DFT results

With DFT (r2SCAN), we obtain for Sr2CuO2F2 (I4/mmm, tetragonal) a Sr-projected mean phonon frequency of 152 cm^-1, a Cu-projected mean phonon frequency of 205 cm^-1, an O-projected mean phonon frequency of 340 cm^-1 and a F-projected mean phonon frequency of 264 cm^-1.
With DFT (r2SCAN), we obtain for NaNO2 (Imm2) a Na-projected mean phonon frequency of 175 cm^-1, a N-projected mean phonon frequency of 654 cm^-1 and an O-projected mean phonon frequency of 419 cm^-1.